First-principles data

Task: estimate the BEEF-vdW result for Pb3Ni2Se5 (Cmmm) (remark: doubtful: it includes the strain energy of another functional's geometry).
Answer: ΔHf -0.21 eV atom⁻¹

Task: estimate the PBEsol result for Mg₄Zn₃Se₅Te₂ (R3m, No. 160).
Answer: ΔHf -0.76 eV atom⁻¹

Q: What does MS-PBEl give for La₃Ru₂Ge₃ (C2/m, No. 12) (remark: doubtful: it includes the strain energy of another functional's geometry)?
A: The ΔHf is -0.63 eV atom⁻¹.

Q: What does r2SCAN give for Li2HgGeS3Se (P1) (P1 order with 50% unlike pairs)?
A: The ΔHf is -0.83 eV atom⁻¹.

Task: estimate the PBEsol result for GaSbSe3 (Cc).
Answer: ΔHf -0.35 eV atom⁻¹

Q: What does AM05 give for RuCoSi4 (R-3m) (remark: doubtful: it includes the strain energy of another functional's geometry)?
A: The ΔHf is -0.43 eV atom⁻¹.

Q: What does PET-OMat-S (machine-learned potential) give for Sc₈AsP₃Sb₄ (I4/mmm, No. 139)?
A: The ΔHf is -1.09 eV atom⁻¹.

Q: What does PBEsol give for In5N2PAs2 (Imm2)?
A: The ΔHf is 0.00 eV atom⁻¹.

Task: estimate the r2SCAN result for C₂H₇N₃Se₂ (P1̄, No. 2) (remark: doubtful: it includes the strain energy of another functional's geometry).
Answer: ΔHf 0.02 eV atom⁻¹

Q: What does r2SCAN+rVV10 give for Y₈Fe₂InGa₅ (I4/mmm, No. 139)?
A: The ΔHf is -0.45 eV atom⁻¹.

Q: What does PBEsol give for Ag2SnP2 (P-3m1)?
A: The ΔHf is 0.10 eV atom⁻¹.

Q: What does MACE-MPA-0 (machine-learned potential) give for ordered NbW₀.₅Mo₂.₅ (Imm2, No. 44)?
A: The ΔHf is -0.06 eV atom⁻¹.

Q: What does r2SCAN give for TiV₃Mn₈ (P4̄m2, No. 115) (remark: doubtful: a missing or small moment may come from starting with too little spin, or none)?
A: The ΔHf is 0.16 eV atom⁻¹.

Q: What does PBEsol give for SrAl₂S₄ (I422, No. 97)?
A: The ΔHf is -1.47 eV atom⁻¹.

Q: What does LDA give for Zr₂MnIr₂NiAl₂ (P4̄m2, No. 115) (remark: doubtful: it includes the strain energy of another functional's geometry)?
A: The ΔHf is -0.72 eV atom⁻¹.

Q: What does PBEsol give for Sr₂Au₆In (Fm3̄m, No. 225)?
A: The ΔHf is -0.47 eV atom⁻¹.

Task: estimate the HSE06 result for BaHfSb₂O₈ (P3̄m1, No. 164).
Answer: ΔHf -2.14 eV atom⁻¹

Task: estimate the PBEsol result for La₄AsTe₇ (P4̄m2, No. 115).
Answer: ΔHf -1.39 eV atom⁻¹

Task: estimate the rVV10 result for Sn2S3 (R-3m).
Answer: ΔHf -0.49 eV atom⁻¹
As measured, Sn2S3 (Pnma) has a formation enthalpy of -263.59 kJ/mol (298 K).

Q: What does MS2 give for YRuZn₄ (F4̄3m, No. 216)?
A: The ΔHf is -0.32 eV atom⁻¹.

Task: estimate the r2SCAN+rVV10 result for Sr₅Mn₅O₁₃ (P4/m, No. 83) (remark: not the ground state; doubtful: it includes the strain energy of another functional's geometry).
Answer: ΔHf -2.70 eV atom⁻¹

Q: What does r2SCAN give for ScAgLi₂ (Fm3̄m, No. 225)?
A: The ΔHf is 0.05 eV atom⁻¹.

Q: What does LDA give for Au₃Al (I4/mcm, No. 140) (remark: doubtful: it includes the strain energy of another functional's geometry)?
A: The ΔHf is -0.26 eV atom⁻¹.

Q: What does PBEsol give for Cu₂HgSnS₂Te₂ (C2, No. 5)?
A: The ΔHf is -0.22 eV atom⁻¹.

Q: What does HSE06 give for MnFe₂PdPt₂ (P4mm, No. 99) (remark: not the ground state; doubtful: the cell isn't fully relaxed)?
A: The ΔHf is -0.54 eV atom⁻¹.

Task: estimate the HSE06 result for Ta2Re4W (C2/m).
Answer: ΔHf -0.19 eV atom⁻¹

Q: What does BLYP give for PtRuGeSi (Pm, No. 6)?
A: The ΔHf is -0.33 eV atom⁻¹.

Task: estimate the LDA result for MgZnW2O8 (P2).
Answer: ΔHf -2.71 eV atom⁻¹

Task: estimate the r2SCAN result for YFe₂Ge₂ (I4/mmm, No. 139).
Answer: ΔHf -0.48 eV atom⁻¹

Task: estimate the PBEsol result for Au2In2Bi (P3m1).
Answer: ΔHf -0.02 eV atom⁻¹

Q: What does HSE06 give for In₄Al₃P₄Sb₃ (R3m, No. 160) (remark: doubtful: it includes the strain energy of another functional's geometry)?
A: The ΔHf is -0.31 eV atom⁻¹.

Task: estimate the PET-OMAD-S (machine-learned potential) result for BaScAgTe3 (Cmcm).
Answer: ΔHf -1.14 eV atom⁻¹